Compound & Symmetry & Case & Functional & Median free path ℓ of the phonons that carry heat [nm] & Median group velocity of heat-carrying phonons [km/s] & Median relaxation time τ of the heat carriers [ps] \\
\hline
BiCs3Se3 & P213, #198 & 300 K & r²SCAN+rVV10 & 9.6 & 0.95 & 7.2 \\
La2OSe2 & Pnma, #62 & 300 K & r²SCAN+rVV10 & 21 & 1.9 & 11 \\
Bi2SrO6 & P63/mcm, #193 & 600 K & r²SCAN & 21 & 2.2 & 7.8 \\
ordered Mg0.5Hg0.5SnP2 & I-4, #82 & 600 K & r²SCAN+rVV10 & 30 & 1.8 & 14 \\
AlCdSbSe & R3m, #160 & 600 K & r²SCAN+rVV10 & 29 & 2.0 & 14 \\
MoNi3 & Pmmn & at 600 K & r²SCAN & 6.6 & 2.6 & 3.2 \\
In2CoO4 & Fd-3m, #227 & 300 K & r²SCAN+U & 220 & 3.0 & 56 \\
SrMgVP2O8 & P-1, #2 & 600 K & r²SCAN+U & 9.7 & 3.2 & 2.6 \\
MnAs2O6 & P-31m, #162 & 300 K & r²SCAN+U & 34 & 3.6 & 10 \\
B11 AgTi & - & 600 K & r²SCAN & 4.0 & 2.4 & 1.7 \\
Cs3Al2F9 & P63/mmc & at 300 K & r²SCAN & 5.5 & 1.6 & 3.7 \\
BeZnS2 & R3m, #160 & 300 K & r²SCAN & 110 & 3.4 & 36 \\